Computed values

With ωB97M-V/C-PCM//B3LYP-D4 with no outer waters, we obtain for the aqueous-phase ligand substitution [Co(H<sub>2</sub>O)<sub>6</sub>]²⁺ + C<sub>6</sub>H<sub>8</sub>N<sub>3</sub>O<sub>2</sub>⁻ → [Co(C<sub>6</sub>H<sub>8</sub>N<sub>3</sub>O<sub>2</sub>)(H<sub>2</sub>O)<sub>3</sub>]⁺ + 3 H<sub>2</sub>O (ligand, in any protonation state: L-histidinate) (remark: the same calculation in ωB97M-V/SMD missed its lab check) a log10 of the binding constant at 25 °C of 23.9.
Calculations on wurtzite-type GaN with beryllium substituted on 4.17% and silicon on 4.17% of the cation sites (fully relaxed, one Ga<sub>44</sub>Be<sub>2</sub>Si<sub>2</sub>N<sub>48</sub> SQS, uniform switching through the layered hexagonal (P6_3/mmc) structure) with DFT (LDA) (remark: not checked against measurements) yield a switching barrier of 477.8 meV per formula unit, an energy of the reversed state relative to the start, with the dopants left in place of -1.3 meV per formula unit and a spontaneous polarization (half the charge switched along c) of 138.5 μC/cm².
With r2SCAN-D4//ωB97X-D3(BJ), we obtain for gaseous Cr(CO)4(N2) (name: tetracarbonyl(dinitrogen)chromium) (remark: not checked against measurements) a vertical electron affinity of 1.93 eV, an adiabatic electron affinity of 2.28 eV and an anion vertical detachment energy of 2.39 eV.
With PBEsol ΔSCF on r2SCAN geometries, we obtain for Zr substituting for Al complexed with Ca substituting for Al in α-Al<sub>2</sub>O<sub>3</sub> (space group #167) (charge 0, atom: Ca with 6 O at 2.06 to 2.36 Å, part of the defect) (remark: such values missed their lab check, which had only other elements) a core-level Ca 2p binding-energy shift (relative to Ca on Al's site at charge -1) of 0.57 eV.
With DFT (PBEsol), we obtain for BaTiO<sub>3</sub> (perovskite, 8 f.u.) with Gd-for-Ba substitution (×2) and Ba vacancy (×1) (lowest-energy arrangement identified, zero stress, space group P4mm) (remark: not checked against measurements; functionals give different forms of the perovskite cell) a lowest zone-center optical phonon (39-atom cell, no LO-TO splitting) of 73 cm-1 and a highest zone-center optical phonon (39-atom cell, no LO-TO splitting) of 808 cm-1.
With DFT (r2SCAN), we obtain for the C-H pair (interstitial C and interstitial H) in RuAl (space group #221) (CsCl-type structure, 108-site supercell, separation 2.84 Å, 1 shared host neighbour, C with 2 Al and 4 Ru neighbours, H with 2 Ru and 2 Al neighbours) (remark: not checked against measurements) a binding energy (positive if they attract) of -0.045 eV.
Calculations on the elementary step CH<sub>3</sub>CH<sub>2</sub>OH* → CH<sub>2</sub>CH<sub>2</sub>OH* + H* on PF<sub>3</sub>-covered Rh(111) with 3.0 preadsorbed PF<sub>3</sub> per nm² (simulation cell of 1.01 nm² in the surface plane) with RPBE//rev-vdW-DF2 yield a reverse activation barrier from the separately adsorbed products of 0.60 eV and an energy of the transition state less that on the clean surface, both relative to the gas of 0.09 eV.
Calculations on Nb substituting for C in Si<sub>2</sub>CN<sub>4</sub> (space group #41) with DFT (r2SCAN) (remark: the spin is unsure) yield a local moment on the Nb atom (charge +2, in its PAW sphere) of -0.19 μB, a local moment on the Nb atom (charge 0, in its PAW sphere) of 0.07 μB and a local moment on the Nb atom (charge -2, in its PAW sphere) of 0.05 μB.
Calculations on the etch step (*O)3Si(OH) + HF(g) + NH3(g) → (*O)3SiF + H2O(g) + NH3(g) (HF replacing OH, with NH3 as the proton's relay) on α-quartz SiO2(10-10) with 7.6 vicinal silanols per nm² (1.31 nm² cell) with r2SCAN+rVV10 (remark: not checked against measurements; a proton is already shared or passed in the adsorbed state) yield a co-adsorption energy of both molecules before reaction (negative if bound) of -1.83 eV.
With r2SCAN+rVV10, we obtain for a surface N atom (bonded to 3 Si, and to B of the adsorbate; 0.4 Å above the adsorbate-free surface's top heavy atom) beside intact adsorbed BCl3 on bare (10-10) β-Si<sub>3</sub>N<sub>4</sub> (adsorption density 0.76 nm⁻²) (remark: at best metastable, as a reacted form is lower; a bond of the surface opens) a shortest bond length N-Si of 1.78 Å, a longest bond length N-Si of 2.17 Å and a bond length N-B (to the adsorbate) of 1.55 Å.
Calculations on an In dangling bond (backed by two P and one O) near the interface of Al2O3 on In-terminated InP(001) (0.4 Å into the InP from interface 2, the lower cation-terminated (001) face of InP against Al2O3, total charge 0, reaction: In-H + H′2 → In-H′ + HH′) with HISS (remark: one path at one site in one model; the products have a lower arrangement; not checked against measurements) yield an energy of the final state relative to the neutral passivated site alone and H2 in the gas of 0.32 eV.
Calculations on Be hopping between interstitial positions in zircon-type HfSiO<sub>4</sub> (path: the lowest for long-range travel along one line, charge +2) with DFT (r2SCAN) (remark: not checked against measurements) yield a lowest principal value of the saddle's elastic dipole less the ground state's orientation average (positive if it expands the crystal) of -3.0 eV, a middle principal value of the saddle's elastic dipole less the ground state's orientation average (positive if it expands the crystal) of 0.8 eV and a highest principal value of the saddle's elastic dipole less the ground state's orientation average (positive if it expands the crystal) of 4.2 eV.
With DFT (r2SCAN), we obtain for a missing La atom complexed with Hf substituting for La in hexagonal La<sub>2</sub>O<sub>3</sub> (space group #164) (lowest formation energy configuration for each q) (remark: not checked against measurements) a transition level above valence band (-2/-3) of 4.19 eV, a pressure coefficient of the transition level's height above the valence band (-2/-3) of -2 meV/GPa and a pressure coefficient of the transition level's depth below the conduction band (-2/-3) of 4 meV/GPa.
With r2SCAN+rVV10//rev-vdW-DF2, we obtain for H2 adsorbed on Al/Ni-terminated NiAl(110) precovered with 7.5 I per nm² (0.94 nm² cell) (remark: a rough estimate, and no saddle) an energy to press the molecule through the layer, relative to the gas of 0.66 eV.
Calculations on SiHCl<sub>3</sub>* dissociation into SiHCl<sub>2</sub>* and Cl* on Si-terminated CoSi<sub>2</sub>(111) with 5.4 preadsorbed Co atoms per nm² (simulation cell of 1.12 nm² in the surface plane) with r2SCAN+rVV10//rev-vdW-DF2 (remark: not checked against measurements; may include the slab's own magnetism; it may split as it lands) yield a reaction energy (each species adsorbed separately) of -1.74 eV.
Calculations on an extra Mo atom in amorphous Ta3N5 (charge +4, Fermi level at mid-gap, mean over cells' lowest sites) with HSE06 on r2SCAN geometries (remark: not checked against measurements; a learned potential made the glass) yield a solution energy (against a free Mo atom) of -8.07 eV.
With DD-RSH-CAM, we obtain for Pb substituting for Al in YAG (Y<sub>3</sub>Al<sub>5</sub>O<sub>12</sub>) (16a site, CN = 6 (O), d<sub>avg</sub> = 1.92 Å) (remark: spin-orbit coupling matters here, and is left out; the host's gap may be too wide; this method missed its lab check) a transition level above valence band (+1/-1) of 5.08 eV and a transition level below conduction band (+1/-1) of 3.00 eV.
Calculations on the band of the bend of CH bonded to two C (the 3rd highest in wavenumber of 9 such; 2 modes per cell) at the reacting site after the step Si-H* + SiPh(OMe)3 → Si-SiPh(OMe)2* + MeOH on H-saturated Si(100)-2×1 (two H per dimer, one on each Si) (lateral cell size 1.2 nm²) with DFT (PBEsol) (remark: not checked against measurements; the product may have lower forms) yield an infrared intensity (per cell, field normal to the surface) of 0.2 km/mol.
Calculations on the reaction O-H* + O-Zr(NEt2)3* → (O)2Zr(NEt2)2* + HNEt2 (later ligand exchange; following O-H* + Zr(NEt2)4 → O-Zr(NEt2)3* + HNEt2; the grafted Zr is bonded to two O of the surface) on hydroxylated monoclinic ZrO2(-111), with 4.5 bridging OH per nm² (1.33 nm² cell) with rev-vdW-DF2//r2SCAN+rVV10 (remark: r2SCAN+rVV10 missed its lab check on barriers; other bonds change too; the path ends above the lowest product, and the step's own rise may be far lower) yield an overall barrier (largest rise from any state to a later one, desorption included) of 1.06 eV.
Calculations on ZB AlN containing 4.17% strontium and 4.17% zirconium (cation basis) (0 GPa, Al<sub>44</sub>Sr<sub>2</sub>Zr<sub>2</sub>N<sub>48</sub> quasirandom supercell, single configuration) with DFT (r2SCAN) (remark: not checked against measurements) yield an energy relative to the wurtzite phase of 74.4 meV per formula unit.
Calculations on GaMe3 adsorbed on bare Ge(111), with adatoms and rest atoms (2×2) (coverage 0.60 per nm², reacted: split into GaC2H6 (on Ge) and CH3 (on Ge), 1 Ga-C bond opened) with rev-vdW-DF2//r2SCAN+rVV10 (remark: the same calculation in r2SCAN+rVV10 missed its lab check; other products may be lower) yield a reactive adsorption energy from the gas (negative if exothermic) of -1.41 eV.
With DFT (r2SCAN), we obtain for substitutional Ta on the Al sublattice at the (211) twin boundary of θ-CuAl<sub>2</sub> (solute coverage 1.36 atoms/nm²) (remark: not checked against measurements; may include another fault beside the boundary) a segregation energy from the same sort of site in bulk CuAl2 (negative if bound) (most stable site) of -0.65 eV.
With DFT (r2SCAN), we obtain for In on Hf's site in HfZrO4 (space group Cmmm) a distance from the In atom to its nearest neighbour, O (charge +1) of 2.08 Å and a displacement of the In atom from the lattice site (charge +1) of 0.19 Å.
Calculations on an O atom (bonded to 1 In, 1 Ga and 2 Zn; 2.88 Å from the defect) at an O vacancy holding one H (charge -1; as H on metal; the missing O was bonded to 1 In, 2 Ga and 1 Zn; nearest metals Zn at 1.9 Å, Ga at 1.9 Å, In at 2.5 Å, Ga at 2.9 Å and Ga at 3.1 Å) in non-crystalline InGaZnO<sub>4</sub> with LAK on r2SCAN geometries (remark: such values missed their lab check; a learned potential made the glass; it may ionize in a larger cell; metals trap two of the electrons, and in HSE06 such forms are almost never as stable as charge +1; includes a lasting rearrangement of the glass) yield a quadrupole coupling C_Q of ¹⁷O of 2.27 MHz.
Calculations on interstitial Ti in bixbyite Sc<sub>2</sub>O<sub>3</sub> with hybrid DFT (HSE06) (remark: a lower state may be missing; less sure for a partly filled d or f shell; the host's gap may be too narrow; this method missed its lab check) yield a transition level above valence band (+1/0) of 5.07 eV, a transition level below conduction band (+1/0) of 0.65 eV, a transition level above valence band (0/-1) of 5.46 eV and a transition level below conduction band (0/-1) of 0.25 eV.
Calculations on Ta (space group Im-3m) (in shear on (123) along [-1-11], other stresses relaxed) with DFT (r2SCAN) (remark: this method missed its lab check; in r2SCAN an instability sets in before the peak) yield an ideal shear strength (first peak of the true stress) of 6.34 GPa and a ratio of the ideal strength to the shear modulus of 0.112.
With HSE06 on r2SCAN+rVV10 geometries, we obtain for wurtzite AlN with Sr on 8.33% of the cation sites and Ge on 8.33% of the cation sites (stress-free, one quasi-random Al40Sr4Ge4N48 cell) (remark: this method missed its lab check) a computed band gap (counting any defect levels) of 3.59 eV.
Calculations on a PbZr<sub>0.5</sub>Ti<sub>0.5</sub>O<sub>3</sub>(001) thin-film capacitor (polar tetragonal P4mm phase) with Ir-terminated IrAl(001) electrodes at zero bias (short circuit) (17 cation planes thick, ending in (Zr,Ti)O2, ordered alloy, CsCl-type IrAl strained to fit the film, abrupt single-domain model, at the interface that the polarization points toward) with r2SCAN+rVV10 (remark: not checked against measurements; the electrode is strained by up to 5.7%) yield an areal density of contacts from the film's Ti to the electrode's Al of 3.1 per nm², a shortest length of contacts from the film's Ti to the electrode's Al of 3.37 Å and a mean length of contacts from the film's Ti to the electrode's Al of 3.37 Å.
Calculations on the reaction HfBr2* + H* → HfBr* + HBr* on Hf/N-terminated HfN(100) with harmonic transition-state theory on r2SCAN+rVV10//rev-vdW-DF2 (remark: the same calculation in rev-vdW-DF2 missed its lab check on barriers; a lower path, on which other bonds change too, may exist; freeing the products takes more than this barrier; a reactant or product has no intact minimum) yield a log10 of the forward rate constant in s⁻¹ (200 °C, per site at unit coverages) of -26.6, a log10 of the forward rate constant in s⁻¹ (300 °C, per site at unit coverages) of -19.6 and a log10 of the forward rate constant in s⁻¹ (400 °C, per site at unit coverages) of -14.7.
Calculations on the band of the Mo-O stretch of O bonded to two Ga and Mo (mixed with the Ga-O stretch of O bonded to two Ga and Mo; skeletal bend at Ga bonded to five O; one mode per cell) at the reacting site after the step MoO2Cl2 → MoO2Cl* + Cl* on adsorbate-free β-Ga<sub>2</sub>O<sub>3</sub>(010) surface (lateral cell size 1.4 nm²) with r2SCAN+rVV10 (remark: such values missed their lab check in r2SCAN+rVV10; other bonds also changed, which the equation doesn't show; the product may have lower forms) yield a harmonic wavenumber of 669 cm-1.
Calculations on an individual Pt atom on the (0001) surface of Zr with transition-state theory on RPBE with PBEsol's prefactor (remark: the same calculation in r2SCAN+rVV10 missed its lab check on barriers; the program warned about an electronic state; the slab's magnetism may be an artefact) yield a rate per path of hopping in the easiest direction (25 °C) of 3.8e+07 s⁻¹, a rate per path of hopping in the easiest direction (100 °C) of 3.5e+08 s⁻¹, a rate per path of hopping in the easiest direction (250 °C) of 4.4e+09 s⁻¹ and a rate per path of hopping in the easiest direction (400 °C) of 1.8e+10 s⁻¹.
Calculations on one S atom filling a single Ti vacancy 5.1 Å beneath the Si/Ti-terminated (0001) facet of Ti<sub>5</sub>Si<sub>3</sub> (S does not stay on-site when relaxed) with RPBE on rescaled rev-vdW-DF2 geometries (remark: the same calculation in rev-vdW-DF2 missed its lab check on pure metals) yield a substitution energy (S taken from gaseous H2S minus H2, Ti returned to solid Ti) of 0.84 eV.